Simulation summary

Task: estimate the LAK on r2SCAN geometries result for an O atom (bonded to 1 Ga and 3 Zn; 2.73 Å from the defect) at interstitial H (charge +1; as a hydroxyl; nearest metals Ga at 2.4 Å, Zn at 2.5 Å, Zn at 2.6 Å, Zn at 2.8 Å and Ga at 2.9 Å) in a-GaZnO (Ga:Zn = 1:2) (remark: such values missed their lab check; a learned potential made the glass; includes a lasting rearrangement of the glass).
Answer: NQCC C_Q for ¹⁷O -3.13 MHz